gas-phase ligand exchange Ni(dmap)2 + AlH3 → NiH(dmap) + AlH2(dmap), dmap: 1-dimethylamino-2-propoxide by ωB97X-D3(BJ) → newly formed Ni–H bond distance in product 1 1.56 Å, Mayer bond order of the new Ni-H bond in the first product 0.95, Hirshfeld partial charge on the Ni atom of the first product 0.26 e, r_Al–O (new bond in product 2) 1.75 Å, MBO of the newly formed Al–O bond in product 2 1.46, partial atomic charge of aluminum in the second product (Hirshfeld method) 0.37 e